DFT results

According to r2SCAN, an In atom (bonded to 5 O; to 6 O without the defect; 2.37 Å from the defect) at an O vacancy (charge 0; the missing O was bonded to 3 In and 1 Ga; nearest metals In at 1.5 Å, In at 2.4 Å, Ga at 2.5 Å, In at 2.6 Å and In at 2.8 Å) in amorphous oxide of In and Ga in the atomic ratio 3:1 (remark: not checked against measurements; a learned potential made the glass; it may ionize in a larger cell; includes a lasting rearrangement of the glass; with the core hole its sign may differ) has an initial-state In 1s core-level binding energy shift relative to the In average in the defect-free film of 0.15 eV and a ΔE_B(In 1s, initial state) with respect to the same site in the defect-free cell of 0.16 eV. At the r2SCAN level, an In atom (bonded to 6 O; 3.88 Å from the defect) at interstitial H (charge +1; as a hydroxyl; nearest metals In at 2.4 Å, In at 2.4 Å, In at 2.5 Å, In at 2.7 Å and In at 3.5 Å) in In2O3 with an amorphous structure (remark: not checked against measurements; a learned potential made the glass; the structure isn't a minimum in HSE06; without the cell's charged background, about 0.2 eV higher per unit of positive charge; with the core hole its sign may differ) shows an initial-state In 1s core-level binding energy shift relative to the In average in the defect-free film of -0.09 eV and a ΔE_B(In 1s, initial state) with respect to the same site in the defect-free cell of 0.09 eV.